DFT results

* Y4IrTe3 (No. 65), neutral Y-on-Te antisite (site 1 of 2), 32-atom cell, μi = μi(pure element): SevenNet-l3i5 (machine-learned potential) E_form 4.06 eV